{"compound": "pristine Mo(110) slab", "system": "band of the rock of CH2 bonded to C and Zn (one mode per cell) at the reacting site after the step ZnEt2 → ZnEt* + Et*, supercell cross-section 1.1 nm²", "method": "DFT-PBEsol", "remark": "not checked against measurements; the product may have lower forms", "integrated IR absorption intensity per cell, polarised along the surface normal [km/mol]": 1.0}
{"compound": "a-SiO2 (4.1 OH/nm²)", "system": "band of the Si-O stretch of OH bonded to Si (mixed with the motion of the slab's own bonds; the lower in wavenumber of 2 such; 4 modes per cell) at the reacting site before the step O-H* + SiMe3(NMe2) → O-SiMe2(NMe2)* + CH4, supercell cross-section 1.5 nm²", "method": "rev-vdW-DF2", "remark": "not checked against measurements; one small patch, and a learned potential made the glass", "integrated IR absorption intensity per cell, polarised along the surface normal [km/mol]": 250}
{"compound": "pristine Au(111) slab", "system": "band of the rock of CH3 bonded to Si (mixed with the antisymmetric Si-C stretch of CH3 bonded to Si; the 3rd highest in wavenumber of 3 such; 2 modes per cell) at the reacting site after the step SiMe3(NMe2) → SiMe3* + NMe2*, supercell cross-section 1.2 nm²", "method": "rev-vdW-DF2", "remark": "not checked against measurements; the real surface's full reconstruction is left out; the product may have lower forms", "integrated IR absorption intensity per cell, polarised along the surface normal [km/mol]": 0.0}
{"compound": "H-covered In0.5Ga0.5P(001)-2×2", "system": "band of the umbrella of CH3 bonded to Zn (one mode per cell) at the reacting site after the step Zn(CH3)2(g) + H* → ZnCH3* + CH4(g) (at a surface P atom; with one H on each dimer), 1.3 nm² cell", "method": "DFT-PBEsol", "remark": "not checked against measurements; the product may have lower forms; rough, from few k-points", "IR intensity per cell summed over both in-plane directions [km/mol]": 1.4}
{"compound": "otherwise H-passivated (110) surface of Si", "system": "band of the bend of SiH bonded to Ge and two Si (2 modes per cell) at the reacting site after the step SiH2Cl2(g) → SiH2Cl* + Cl* (at two bonded surface atoms (bare Si and bare Ge)), supercell cross-section 1.3 nm²", "method": "rev-vdW-DF2", "remark": "not checked against measurements; the product may have lower forms", "integrated IR absorption intensity per cell, polarised along the surface normal [km/mol]": 1.9}
{"compound": "a-InGaZnO4 (6.9 OH/nm²)", "system": "band of the bend of OH bonded to Ga (the higher in wavenumber of 2 such; one mode per cell) at the reacting site before the step O-H* + HfCl4 → O-HfCl3* + HCl, supercell cross-section 1.2 nm²", "method": "DFT-PBEsol", "remark": "not checked against measurements; one small patch, and a learned potential made the glass", "integrated IR absorption intensity per cell, polarised along the surface normal [km/mol]": 20}
{"compound": "β-Si3N4(0001) functionalized with NH2 at 6.0/nm² and NH at 6.0/nm²", "system": "band of the antisymmetric N-H stretch of weakly hydrogen-bonded NH2 bonded to Si (5 modes per cell) at the reacting site after the step N-H* + MoF6 → N-MoF5* + HF, supercell cross-section 1.5 nm²", "method": "DFT-PBEsol", "remark": "not checked against measurements; other bonds also changed, which the equation doesn't show; the product may have lower forms; rough, from few k-points", "IR intensity per cell summed over both in-plane directions [km/mol]": 470}
{"compound": "AlN(10-10), with one NH2 on each top Al and one H on each top N", "system": "band of the symmetric Si-C stretch of CH3 bonded to Si (the higher in wavenumber of 2 such; one mode per cell) at the reacting site after the step N-H* + SiMe3(NMe2) → N-SiMe3* + HNMe2, 0.9 nm² cell", "method": "DFT-PBEsol", "remark": "not checked against measurements; the product may have lower forms; less sure, as it couples to atoms that were held", "integrated IR absorption intensity per cell, polarised along the surface normal [km/mol]": 0.4}
{"compound": "pristine Ru(0001) slab", "system": "band of the antisymmetric Ru-N stretch of NH2 bonded to two Ru (2 modes per cell) at the reacting site after the step N2H4 → NH2* + NH2* (N2H4 dissociates at its N-N bond), supercell cross-section 1.0 nm²", "method": "rev-vdW-DF2", "remark": "not checked against measurements; the product may have lower forms", "integrated IR absorption intensity per cell, polarised along the surface normal [km/mol]": 0.0}
{"compound": "hydroxylated alpha-Al2O3 (0001) carrying 15.3 × 10¹⁴ bridging OH/cm²", "system": "band of the C-O stretch of CO bonded to Ru (the lower in wavenumber of 2 such; one mode per cell) at the reacting site after the step Ru(dmbd)(CO)3 → Ru(dmbd)(CO)2* + CO (dmbd = 2,3-dimethylbutadiene), supercell cross-section 1.4 nm²", "method": "r²SCAN+rVV10", "remark": "not checked against measurements; the product may have lower forms", "integrated IR absorption intensity per cell, polarised along the surface normal [km/mol]": 0.0}
{"compound": "a-HfO2 (6.7 OH/nm²)", "system": "band of the Hf-Cl stretch of Cl bonded to Hf (the lower in wavenumber of 2 such; one mode per cell) at the reacting site after the step O-HfCl3* + H2O → O-HfCl2(OH)* + HCl (earlier: HfCl4 binds at O-H and loses Cl as HCl), supercell cross-section 1.2 nm²", "method": "r²SCAN+rVV10", "remark": "not checked against measurements; one small patch, and a learned potential made the glass; the product may have lower forms; less sure, as it couples to atoms that were held", "integrated IR absorption intensity per cell, polarised along the surface normal [km/mol]": 4.4}
{"compound": "clean (100) face of germanium with p(2×2)-ordered buckled dimers", "system": "band of the antisymmetric deformation of CH3 bonded to N (mixed with the antisymmetric deformation of CH3 bonded to C; scissor of CH2 bonded to C and N; 7 modes per cell) at the reacting site after the step Hf(NEtMe)4 → Hf(NEtMe)3* + NEtMe*, supercell cross-section 1.3 nm²", "method": "r²SCAN+rVV10", "remark": "not checked against measurements; the product may have lower forms", "integrated IR absorption intensity per cell, polarised along the surface normal [km/mol]": 4.9}
{"compound": "H-passivated Si0.5Ge0.5(100)-2×1 surface with one H atom per dimer atom", "system": "band of the antisymmetric deformation of CH3 bonded to N (the higher in wavenumber of 2 such; 3 modes per cell) at the reacting site after the step Si-H* + Hf(NEtMe)4 → Si-Hf(NEtMe)3* + HNEtMe, supercell cross-section 1.2 nm²", "method": "rev-vdW-DF2", "remark": "not checked against measurements; one random arrangement of the alloy; the product may have lower forms", "integrated IR absorption intensity per cell, polarised along the surface normal [km/mol]": 5.7}
{"compound": "diamond(111), with one H on each top C atom", "system": "band of the C-H stretch of CH3 bonded to N (3 modes per cell) at the reacting site after the step C-H* + Hf(NMe2)4 → C-Hf(NMe2)3* + HNMe2, 0.9 nm² cell", "method": "r²SCAN+rVV10", "remark": "not checked against measurements; the product may have lower forms", "integrated IR absorption intensity per cell, polarised along the surface normal [km/mol]": 0.2}
{"compound": "pristine Ir(111) slab", "system": "band of the skeletal bend at B bonded to two F and Ir (mixed with the Ir-B stretch of B bonded to two F and Ir; symmetric B-F stretch of F bonded to B; the higher in wavenumber of 2 such; one mode per cell) at the reacting site before the step F* + BF2* → BF3 (earlier: BF3 dissociates at its bond to F), supercell cross-section 1.0 nm²", "method": "r²SCAN+rVV10", "remark": "not checked against measurements", "integrated IR absorption intensity per cell, polarised along the surface normal [km/mol]": 30}
{"compound": "clean AlAs(110)", "system": "band of the symmetric C-H stretch of CH3 bonded to C (3 modes per cell) at the reacting site after the step AsH2C(CH3)3(g) → AsHC(CH3)3* + H* (at two bonded surface atoms (bare Al and bare As)), supercell cross-section 1.4 nm²", "method": "r²SCAN+rVV10", "remark": "not checked against measurements; the product may have lower forms", "integrated IR absorption intensity per cell, polarised along the surface normal [km/mol]": 50}